1. BaCu<sub>2</sub>Sb<sub>2</sub>(100) slab (P4/nmm), film 4.6 angstroms in thickness: HISS (remark: doubtful: it includes the strain energy of another functional's geometry) surface energy γ 0.6 J/m²
2. La2NiAl4Ge2 (I4/mmm), (100) surface, 8.5 Å film: r2SCAN+rVV10 surface energy γ 1.3 J/m²